DFT results

Compound, System, Method, Remark, Initial-state O 1s binding-energy shift (relative to its element's mean in the defect-free film) [eV], Initial-state O 1s binding-energy shift (relative to the same atom without the defect) [eV]
amorphous In-Zn oxide (In:Zn = 1:2), "O atom (bonded to 1 In and 2 Zn; 3.03 Å from the defect) at interstitial H (charge -1; as a hydroxyl; nearest metals Zn at 2.5 Å, Zn at 2.6 Å, Zn at 2.6 Å, In at 2.7 Å and In at 2.7 Å)", r2SCAN meta-GGA, "not checked against measurements; a learned potential made the glass; it may ionize in a larger cell; metals trap two of the electrons, and in HSE06 such forms are almost never as stable as charge +1; includes a lasting rearrangement of the glass; without the cell's charged background, about 0.2 eV higher per unit of positive charge; with the core hole its sign may differ", -0.26, -0.03